Calculated properties

When one N2 molecule in glassy HfAl2O5 (guest in the most stable position of one cell, its centre 0.73 Å from the nearest atom of the empty glass, nearest guest–host pair N–Hf at 2.30 Å) is calculated with r2SCAN+rVV10 (remark: not checked against measurements; a learned potential made the glass; bonds of the glass change; for the intact gas, which may also react with the glass; counted from a lower form of the glass), the solution energy (from the free gas, negative if bound) is 1.74 eV and the zero-point correction to the solution energy is 0.08 eV.
We ran RPBE on r2SCAN geometries on an Os_Al center in cubic ScAl in Pm-3m, no. 221 (chemical-potential range limited by precipitation of the pure elements or by vacancies forming spontaneously, without other compounds as competing phases) (remark: not checked against measurements) and found that its solution energy (Sc-rich, Os from bulk Os) is -1.33 eV and its solution energy (Al-rich, Os from bulk Os) is -0.46 eV.
We ran PBEsol on rescaled RPBE geometries on a S_i center in cubic Ni in Fm-3m, no. 225 (FM, most stable site, S with 6 Ni neighbors, S chemical potential from H2S/H2) (remark: not checked against measurements) and found that its solution energy (without zero-point energy) is 1.94 eV and its solution energy (with zero-point energy from RPBE) is 1.88 eV.
When N at a vacancy trap on the C sublattice of trigonal Ta2C in P-3m1, no. 164 (vacancy creation plus N insertion beside 6 Ta, NH3 dissociating to supply N and give off H2, removed C at the pure element's chemical potential) is calculated with PBEsol on rescaled r2SCAN geometries (remark: not checked against measurements), the solution energy (without zero-point energy) is 0.08 eV and the solution energy (with zero-point energy from r2SCAN) is -0.33 eV.
We ran HSE06 on r2SCAN geometries on interstitial Au in a-SiN:H with 20 at.% H (charge +2, Fermi level at the gap centre, ⟨lowest-energy site⟩ averaged over the simulation cells) (remark: not checked against measurements; the glass is a bond-switching model; an electronic state is unsure; charge or spin leaves the guest in some cells; the guest binds to a flaw of the glass in some cells) and found that its solution energy (against a free Au atom) is 1.04 eV.
When Ga on N's site in TaN in P-62m is calculated with RPBE on r2SCAN geometries (remark: not checked against measurements; may not be converged with the cell's size), the solution energy (against bulk Ga and N2) is 7.09 eV.
We ran RPBE on r2SCAN geometries on Bi_i in amorphous Ru80P20 (initially placed in the largest voids and relaxed, averaged over sites) (remark: not checked against measurements; a learned potential made the glass) and found that its solution energy (against bulk Bi) is 2.17 eV.
When an In_Ru center in cubic RuAl in Pm-3m, no. 221 is calculated with r2SCAN meta-GGA (remark: not checked against measurements), the solution energy (against bulk In and bulk Ru) is 0.94 eV.